DFT results

| formula | space group | functional | result |
|---|---|---|---|
| Cr4InAlC2 | P-6m2 | r2SCAN meta-GGA | Weiss temperature θW -465 K |
| AuMoV₂ | P4/nmm | r2SCAN meta-GGA | Weiss temperature θW 49 K |
| Al₃Fe₄Ti₂ | P3̄m1 | r2SCAN meta-GGA | Weiss temperature θW -208 K |
| Sr2Cu2CoAlO7 | Ima2 | r2SCAN meta-GGA | Weiss temperature θW -102 K; maximum magnon propagation speed 19 km s⁻¹; min. magnon speed 7.2 km s⁻¹ |
| EuClF | P4/nmm | r2SCAN+U | Weiss temperature θW 2.0 K |
| Zn₃Ti₂Sc | P4/mmm | r2SCAN meta-GGA | Weiss temperature θW 42 K; maximum magnon propagation speed 43 km s⁻¹; min. magnon speed 31 km s⁻¹ |
| NiAgF₂ | R3̄m | r2SCAN meta-GGA | Weiss temperature θW 56 K |
| V6MnGa | Pm-3 | r2SCAN meta-GGA | Weiss temperature θW -296 K |
| EuInI3 | Cmcm | r2SCAN+U | Weiss temperature θW 0.97 K |
| Co₇Mg₄As₆ | Im3̄m | r2SCAN meta-GGA | Weiss temperature θW -109 K |
| In₂Ti₃Mg₃ | Amm2 | r2SCAN meta-GGA | Weiss temperature θW 522 K |
| Co₂EuSi₂ | I4/mmm | r2SCAN+U | Weiss temperature θW 27 K |